crystal; system; theory; remark; result
fluorinated m-HfO2(-111) slab with 18.3 F atoms per nm² of surface; "F atom (bonded to C; one of 6 alike) of intact adsorbed hexafluoroacetylacetone (enol), coverage 0.76 per nm²"; PBEsol ΔSCF on r2SCAN+rVV10 geometries; "its lab check passed, but had no case like this; the surface is metastable, as it has a lower form; a bond of the surface opens"; fluorine 1s ionisation energy referred to the adsorbate-free surface's vacuum level after calibration against a single measured line 694.29 eV
Si(111), with one H on each top Si atom; "F atom (in F2N; bonded to N; one of 2 alike) of reacted NF3 (split into F2N (on Si) and F (on Si)), coverage 0.87 per nm²"; HSE06 ΔSCF on r2SCAN+rVV10 geometries; "other products may be lower; less sure, as electrons probably drifted into a level that the hole pulls down"; fluorine 1s ionisation energy referred to the adsorbate-free surface's vacuum level after calibration against a single measured line 690.50 eV
dried amorphous SiO2, with strained, exposed Si and 1.4 free OH per nm²; "F atom (bonded to Si of the surface; F-surface Si 1.58 Å) of reacted NF3 (split into FNO (with O from the slab, with no bond to the surface) and 2 × F (on Si)), coverage 0.69 per nm²"; HSE06 ΔSCF on r2SCAN+rVV10 geometries; "its lab check passed, but had no case like this; one small patch, and a learned potential made the glass; the surface is metastable, as it has a lower form; other products may be lower"; fluorine 1s ionisation energy referred to the adsorbate-free surface's vacuum level after calibration against a single measured line 692.52 eV
a-Al2O3/a-SiO2 stack; "added F atom (bonded to 2 Al at 1.74 to 1.80 Å with an angle of 105°; 1.1 Å into the amorphous Al2O3 from the interface) at an O vacancy with added F (charge -1; 1.1 Å into the amorphous Al2O3 from the interface) in a stack"; HSE06 ΔSCF; "atoms' shifts narrowly missed their lab check; one small model of the interface; atoms move off their sites"; F 1s peak position (binding energy, amorphous Al2O3 VBM at zero, calibrated to one experimental peak) 682.92 eV
amorphous Al2O3 with a surface fluorine density of 7.2 nm⁻²; "F atom (in F6Mo; bonded to Mo; one of 2 alike) of reacted MoF6 (turned into F6MoO (with O from the slab, on Al)), coverage 0.90 per nm²"; r2SCAN ΔSCF on r2SCAN+rVV10 geometries; "its lab check passed, but had no case like this; one small patch, and a learned potential made the glass; the surface is metastable, as it has a lower form; other products may be lower; less sure, as electrons probably drifted into a level that the hole pulls down"; fluorine 1s ionisation energy referred to the adsorbate-free surface's vacuum level after calibration against a single measured line 692.10 eV
bare, unpassivated (001) surface of the C54 polymorph of TiSi2; "F atom (bonded to C; one of 2 alike) of intact adsorbed CHF3, coverage 0.64 per nm²"; RPBE ΔSCF on r2SCAN+rVV10 geometries; "its lab check passed, but had no case like this; the thin slab distorts; the surface is metastable, as it has a lower form"; F 1s XPS peak position on a Fermi-referenced binding-energy scale calibrated with one measured line 689.38 eV
O(2×2)/Ru(0001) surface with hcp-site O at 1/4 ML coverage; "F atom (bonded to Hf, and to Ru of the surface; one of 2 alike) of intact adsorbed HfF4, coverage 0.99 per nm²"; RPBE ΔSCF on r2SCAN+rVV10 geometries; its lab check passed, but had no case like this; F 1s XPS peak position on a Fermi-referenced binding-energy scale calibrated with one measured line 683.97 eV
clean W(110); F atom (bonded to Si) of intact adsorbed SiF4, coverage 0.88 per nm²; PBEsol ΔSCF on r2SCAN+rVV10 geometries; "its lab check passed, but had no case like this; partly dissociated, with a bond stretched by over 18%; at best metastable, as a reacted form is lower"; F 1s XPS peak position on a Fermi-referenced binding-energy scale calibrated with one measured line 685.69 eV
clean Mo(110); F atom (bonded to 3 Mo of the surface) of reacted CF2 (split into CF (on Mo) and F (on Mo)), coverage 0.89 per nm²; RPBE ΔSCF on r2SCAN+rVV10 geometries; "its lab check passed, but had no case like this; other products may be lower"; F 1s XPS peak position on a Fermi-referenced binding-energy scale calibrated with one measured line 684.60 eV